The (110) facet of tetragonal Ta2NbWC4 [No. 99] (11.1 Å film) was studied in r²SCAN+SOC, where its work function equals 3.77 eV.

Within rigid-ion Morse (force field), monoclinic Mg2Ge3O8 [No. 12] is found to have a volume of 10.6 Å³ per atom.

tetragonal Mg2CdZnSe4 [No. 121] was studied in DFT-HSE06, where its lattice constant a equals 5.953 Å, its lattice constant c equals 11.80 Å, its density equals 4.307 g/cm³, its mean distance to the nearest neighbour equals 2.525 Å and its shortest distance between two atoms equals 2.479 Å.

Within DFT (LDA), a 2D sheet of monoclinic ScInS3 [No. 11] (2 layers) is found to have an ionization potential of 6.42 eV.

Within PET-MAD-S 1.6 (machine-learned potential), rock salt calcium polonide is found to have a bulk modulus of 38 GPa.

Within DFT (LDA), the (001) facet of stishovite (silicon(IV) oxide) (9.4 Å film) is found to have a surface energy of 3.19 J/m². Measurements on SiO2 (phase not stated) find a mean surface energy of 0.287 J/m².

Within DFT-PBEsol, the (110) facet of tetragonal Sc5MnCu4 [No. 123] (6.7 Å film) (remark: doubtful) is found to have a spin polarisation near the Fermi level of -12.97 %.

Within DFT-r2SCAN, trigonal In5GaTe4Se2 [No. 156] is found to have a lattice constant a of 4.286 Å and a lattice constant c of 21.02 Å.

Within r²SCAN+rVV10, a neutral In vacancy (next to 1 In and 3 Se) in InGaSe2 [P-6m2] (48-atom cell) is found to have a calculated gap between filled and empty levels of 0.000 eV.

monoclinic Y8Ag2Ga [No. 12] was studied in DFT-r2SCAN, where its volume equals 28.0 Å³ per atom.

The (100) facet of tetragonal Mg5STe4 [No. 119] (4.5 Å film) was studied in DFT-r2SCAN (remark: doubtful: the cells may differ in a second way, such as a distortion that only some of them made, so their differences needn't come from the stated change), where its surface energy equals 0.35 J/m².

Pd replacing Zn in orthorhombic CZSiS [No. 31] (1 in 4) was studied in PET-OMat-S (machine-learned potential), where its substitution energy equals 1.71 eV.

monoclinic La4PdPSe2 [No. 10] was studied in PET-OMAD-S (machine-learned potential), where its shear modulus (Hill average) equals 14.39 GPa, its Young's modulus (Hill average) equals 40.28 GPa, its highest zone-centre vibration of the computed cell equals 242.9 cm⁻¹, its Poisson's ratio (Hill average) equals 0.400, its longitudinal speed of sound in a polycrystal equals 3.646 km/s and its transverse speed of sound in a polycrystal equals 1.489 km/s.

The (10-10) facet of trigonal MgPb2Se3 [No. 164] (10.8 Å film) was studied in DFT-r2SCAN, where its electron affinity equals 3.68 eV.

A neutral Ta vacancy in a sheet of NiTa2S6 (27-atom cell, from the pure elements) was studied in SOGGA (remark: doubtful: it includes the strain energy of another functional's geometry), where its formation energy equals 6.16 eV.

A 2D sheet of rhombohedral GeBi2Se4 [No. 166] (2 layers) was studied in DFT-r2SCAN, where its ionization potential equals 5.62 eV.

trigonal TiPt3Si6 [No. 156] was studied in DFT (LDA), where its density of states within about 0.4 eV of the Fermi level equals 0.378 states/eV per atom.

Within SOGGA11, tetragonal dibarium germanate [No. 139] is found to have a calculated widest gap near the Fermi level of 3.039 eV and a calculated gap between filled and empty levels of 3.039 eV.

Within PET-MAD-S 1.6 (machine-learned potential), a neutral native Li interstitial in trigonal LiSrZnF6 [No. 149] (27-atom cell, from the pure elements) is found to have a formation energy of -6.07 eV.

rhombohedral Sr2IrPt [No. 160] was studied in SevenNet-l3i5 (machine-learned potential), where its volume equals 35.4 Å³ per atom.

Within optPBE-vdW, the (101) surface of Mg5Cu4Zn [P4/mmm] (9.2 Å film) is found to have a density of states within about 0.2 eV of the Fermi level of 0.362 states/eV per atom.

Within GAM, the (110) facet of orthorhombic VMo2 [No. 63] (12.0 Å film) is found to have a work function of 3.60 eV.

Within DFT-r2SCAN, tetragonal YZrAs [No. 129] is found to have a volume of 22.4 Å³ per atom.

Within DFT-HSE06, the (110) facet of tetragonal Ti4IrAu [No. 123] (6.4 Å film) is found to have a density of states within about 0.2 eV of the Fermi level of 0.648 states/eV per atom.

Within DFT-r2SCAN, the (100) surface of Ni5Ge [C2/m] (7.4 Å film) is found to have a net magnetic moment of 0.42 μB per atom.

Fe replacing Ga (3-fold site) in rhombohedral Sr6Ga5N [No. 167] (1 in 10) was studied in PET-OMat-S (machine-learned potential), where its substitution energy equals 2.34 eV.

A neutral K interstitial in KMnSbCl6 [P312] (27-atom cell, from the pure elements) was studied in SevenNet-0 (machine-learned potential), where its formation energy equals -2.32 eV.

CaO2 [Immm] was studied in LAK, where its volume equals 13.0 Å³ per atom.

A neutral Mg-on-Ca antisite in Ca4MgAg3 [P4/mmm] (32-atom cell) was studied in DFT-r2SCAN, where its mean outward shift of the defect site's first shell of neighbours equals -0.116 Å and its largest shift of a host atom equals 0.453 Å.

A neutral Se vacancy defect in monoclinic Fe2Te3Se [No. 6] (24-atom cell) was studied in DFT-r2SCAN, where its calculated gap between filled and empty levels equals 0.192 eV.

rhombohedral TaIr3 [No. 166] was studied in DFT-HSE06, where its density of states within about 0.4 eV of the Fermi level equals 0.282 states/eV per atom.

The (100) facet of tetragonal Zr2ZnAl [No. 139] (8.6 Å film) was studied in DFT-r2SCAN, where its density of states within about 0.2 eV of the Fermi level equals 0.900 states/eV per atom.